{"formula": "Mg2InSbN4", "sg": "Pmn21", "case": "Ag substituting for Mg, 1 in 16", "xc": "r2SCAN", "total magnetic moment per cell [μB]": 1, "maximum site-projected spin moment [μB]": 0.258}
{"formula": "ordered InP0.5As0.25Sb0.25", "sg": "Pm", "case": "Sb_In (q = 0) center (site 7 of 8), cell size N_atoms = 32", "xc": "BEEF-vdW", "remark": "doubtful", "total magnetic moment per cell [μB]": 0.109, "maximum site-projected spin moment [μB]": 0.012}
{"formula": "Ba3NiO4", "sg": "R-3c", "case": "Ti substituting for Ni, 1 in 4", "xc": "BEEF-vdW", "total magnetic moment per cell [μB]": 6}
{"formula": "stannite CZGeSe", "sg": "I-42m", "case": "Mn_Zn center, site fraction 1/4", "xc": "PBEsol", "remark": "doubtful: the moment doesn't fit the electron count, so bands are partly filled on this k-mesh", "total magnetic moment per cell [μB]": 4.899, "maximum site-projected spin moment [μB]": 4.074}
{"formula": "barium gadolinium oxide BaGd2O4", "sg": "Fd-3m", "case": "v_Ba (q = 0) center, cell size N_atoms = 28", "xc": "r2SCAN", "total magnetic moment per cell [μB]": 54, "maximum site-projected spin moment [μB]": 6.915}
{"formula": "alpha-MoO3", "sg": "Pnma", "case": "Fe substituting for Mo, 12.5% Fe", "xc": "r²SCAN+rVV10", "total magnetic moment per cell [μB]": 2}
{"formula": "Rb2PdCl3I", "sg": "Amm2", "case": "v_Cl (q = 0) center (site 1 of 2), cell size N_atoms = 28", "xc": "PBEsol", "total magnetic moment per cell [μB]": 1, "maximum site-projected spin moment [μB]": 0.475}
{"formula": "double perovskite Cs2NaCeCl6", "case": "Ba_Cs center, site fraction 1/8", "xc": "PBEsol", "total magnetic moment per cell [μB]": 5, "maximum site-projected spin moment [μB]": 1.168}
{"formula": "niobium osmium antimonide NbOsSb", "sg": "F-43m", "case": "Os_i (q = 0) center, cell size N_atoms = 24", "xc": "vdW-DF", "remark": "doubtful: the moment doesn't fit the electron count, so bands are partly filled on this k-mesh", "total magnetic moment per cell [μB]": 1.778, "maximum site-projected spin moment [μB]": 0.236}
{"formula": "cadmium manganese oxide Cd2Mn3O8", "sg": "C2/m", "case": "S_O center (site 1 of 3), site fraction 1/16", "xc": "LDA", "remark": "not the ground state", "total magnetic moment per cell [μB]": 18, "maximum site-projected spin moment [μB]": 3.005}
{"formula": "ordered Ga0.5Al0.5P", "sg": "C2", "case": "Mg_Al center (site 2 of 4), site fraction 1/8", "xc": "PBEsol", "remark": "doubtful", "total magnetic moment per cell [μB]": 0.116, "maximum site-projected spin moment [μB]": 0.024}
{"formula": "LiCaMgSiN3", "sg": "C2/m", "case": "C substituting for N (4-fold site), 1 in 12", "xc": "TM", "total magnetic moment per cell [μB]": 1, "maximum site-projected spin moment [μB]": 0.281}